First-principles data

cubic Cu3AsSe4 (P-43m, cubic), point defect P_{Se}, 1/16 substitution by optPBE-vdW => mean density of states in a window of roughly ±0.4 eV centred on EF 0.485 states/eV per atom
SrCa7 (Fm-3m), K substituting for Sr, 1 in 4 by HSE06 => mean density of states in a window of roughly ±0.4 eV centred on EF 0.925 states/eV per atom
cubic InNiPdMg (F-43m, cubic), point defect Cu_{Pd}, doped with 12.5% copper by WC => mean density of states in a window of roughly ±0.4 eV centred on EF 0.492 states/eV per atom
monoclinic Ga4N3As (Cm, monoclinic), point defect Pb_{Ga} (next to 3 N), 1/16 substitution by OFR2 => mean density of states in a window of roughly ±0.4 eV centred on EF 0.098 states/eV per atom
tetragonal Ga2Au2Ba (I4/mmm, tetragonal) by HSE06 => mean density of states in a window of roughly ±0.4 eV centred on EF 0.448 states/eV per atom
V12AuSi3 (Pmmm) by HSE06 => mean density of states in a window of roughly ±0.4 eV centred on EF 0.799 states/eV per atom
monoclinic BiBaO3 (C2/m, monoclinic), point defect C_{O} (3-fold site), doped with 16.7% carbon by r2SCAN => mean density of states in a window of roughly ±0.4 eV centred on EF 0.351 states/eV per atom
Rb2Sc2Bi2Se (I4/mmm), neutral Sc-on-Bi antisite, 35-atom cell by HSE06 (remark: doubtful: the average over energy may be far from the value at the Fermi level itself, and can even change the other way) => mean density of states in a window of roughly ±0.4 eV centred on EF 0.173 states/eV per atom
tetragonal Pd2Pt9V (P4/mmm, tetragonal), point defect Ni_{Pt} (site 4 of 4), 1/36 substitution by r2SCAN => mean density of states in a window of roughly ±0.4 eV centred on EF 1.249 states/eV per atom
tetragonal PtNiFe2 (P4/mmm, tetragonal) by r2SCAN => mean density of states in a window of roughly ±0.4 eV centred on EF 0.620 states/eV per atom, spin polarization around the Fermi energy -56.64 %, max. atomic spin moment ms 3.086 μB, FePt–FeNi mixing energy (P4/mmm endmembers as reference) -20.94 meV/atom
tetragonal PdPt3Sr2Si4 (P-4m2, tetragonal) by PBEsol => mean density of states in a window of roughly ±0.4 eV centred on EF 0.463 states/eV per atom
hexagonal Sc6Sb2P (P-62m, hexagonal), neutral point defect Sc_{i}, 27 atoms/cell by r2SCAN => mean density of states in a window of roughly ±0.4 eV centred on EF 0.874 states/eV per atom
orthorhombic Mo3Ti5N4 (Pmm2, orthorhombic), neutral point defect V_{Ti} (site 2 of 5), 24 atoms/cell by r2SCAN => mean density of states in a window of roughly ±0.4 eV centred on EF 0.586 states/eV per atom
hexagonal Ag4YMg6 (P-6m2, hexagonal), point defect Ca_{Mg} (4-fold site), 1/18 substitution by SCAN => mean density of states in a window of roughly ±0.4 eV centred on EF 0.428 states/eV per atom
monoclinic GaRu3NiY4 (Cm, monoclinic) by HSE06 => mean density of states in a window of roughly ±0.4 eV centred on EF 0.492 states/eV per atom
cubic NiCo7 (Fm-3m, cubic), point defect Ir_{Co} (next to 12 Co), doped with 1.79% iridium by r2SCAN => mean density of states in a window of roughly ±0.4 eV centred on EF 0.873 states/eV per atom, spin polarization around the Fermi energy -69.55 %, total spin moment per cell 108.2 μB, max. atomic spin moment ms 1.970 μB
hexagonal RuZr6Si2 (P-62m, hexagonal) by PBEsol => mean density of states in a window of roughly ±0.4 eV centred on EF 0.964 states/eV per atom, G_VRH 50.83 GPa, Young's modulus (Voigt–Reuss–Hill average) 135.3 GPa, C11 208.9 GPa, C12 78.59 GPa, C13 119.0 GPa
trigonal NbTa4VC6 (P3m1, trigonal), neutral point defect Vac_{Ta} (site 1 of 4), 48 atoms/cell by LDA => mean density of states in a window of roughly ±0.4 eV centred on EF 0.349 states/eV per atom
trigonal Au6SrBa2 (P-31m, trigonal), neutral point defect O_{i}, 27 atoms/cell by HSE06 (remark: doubtful: the average over energy may be far from the value at the Fermi level itself, and can even change the other way) => mean density of states in a window of roughly ±0.4 eV centred on EF 0.234 states/eV per atom
orthorhombic AgAu2 (Cmcm, orthorhombic), neutral point defect V_{Ag}, 36 atoms/cell by PBEsol => mean density of states in a window of roughly ±0.4 eV centred on EF 0.278 states/eV per atom
TaRu3B (Pm-3m) by SG4 => mean density of states in a window of roughly ±0.4 eV centred on EF 0.307 states/eV per atom
tetragonal RhIrLa2P2O2 (P-4m2, tetragonal), point defect Mn_{Rh}, 1/4 substitution by PBEsol => mean density of states in a window of roughly ±0.4 eV centred on EF 0.285 states/eV per atom
MgMn2Pd5 (C2/m) by HSE06 => mean density of states in a window of roughly ±0.4 eV centred on EF 0.215 states/eV per atom, max. atomic spin moment ms 4.430 μB
tetragonal La4Ge2As (I-42d, tetragonal) by PBEsol => mean density of states in a window of roughly ±0.4 eV centred on EF 0.704 states/eV per atom